DFT results

Compound & Symmetry & Method & Result \\
\hline
TlMo2O2Cl7 & Pmmn & r²SCAN+U+rVV10 & O 2p electron count per atom (filled states) 4.4; oxygen 2p band centre (filled states only, valence band top at zero) -4.00 eV; Cl 3p electron count per atom (filled states) 5.3; chlorine 3p band centre (filled states only, valence band top at zero) -2.30 eV \\
BaYAuTe3 & Pnma & r²SCAN+rVV10 & Ba 5p electron count per atom (filled states) 6.0; barium 5p band centre (filled states only, valence band top at zero) -13.82 eV; Y 4d electron count per atom (filled states) 1.9; Au 5d electron count per atom (filled states) 9.8; gold 5d band centre (filled states only, valence band top at zero) -4.32 eV; Te 5s electron count per atom (filled states) 1.8 \\
Sc2Au3 & I4/mmm & DFT (r2SCAN) & Sc 3d electron count per atom (filled states) 1.9; Sc 3d-band center vs. EF (occupied states) -2.55 eV; Au 5d electron count per atom (filled states) 9.6; Au 5d-band center vs. EF (occupied states) -5.04 eV \\
Zr2ZnIn & P4/mmm & DFT (r2SCAN) & In 5p electron count per atom (filled states) 2.3; In 5p-band center vs. EF (occupied states) -2.78 eV \\
PdGe12Si16P3 & P1 & DFT (r2SCAN) & Si 3p electron count per atom (filled states) 2.7; Si 3p-band center vs. EF (occupied states) -4.55 eV; P 3p electron count per atom (filled states) 3.5; P 3p-band center vs. EF (occupied states) -5.16 eV \\
CsLi2TeCl & I4mm & r²SCAN+rVV10 & Cl 3p electron count per atom (filled states) 5.8; chlorine 3p band centre (filled states only, valence band top at zero) -3.79 eV \\
Y3Ga4Ge2 & C2/m & DFT (r2SCAN) & Y 4d electron count per atom (filled states) 2.1; Y 4d-band center vs. EF (occupied states) -2.34 eV; Ga 4s electron count per atom (filled states) 1.0; Ga 4s-band center vs. EF (occupied states) -7.43 eV; Ga 4p electron count per atom (filled states) 2.3; Ga 4p-band center vs. EF (occupied states) -3.42 eV \\
CaCuIn3 & Pnma & DFT (r2SCAN) & Cu 3d electron count per atom (filled states) 9.7; Cu 3d-band center vs. EF (occupied states) -3.44 eV; In 5s electron count per atom (filled states) 1.2; In 5s-band center vs. EF (occupied states) -5.53 eV; In 5p electron count per atom (filled states) 2.4; In 5p-band center vs. EF (occupied states) -3.00 eV \\